r²SCAN run on orthorhombic Nb2TaMo intermetallic in Pmmm, lattice fixed to that of Nb2WMo finished: density of states N(E) averaged over approximately EF ± 0.2 eV = 1.095 states/eV per atom, average electron speed at the Fermi level = 5.626 10⁵ m/s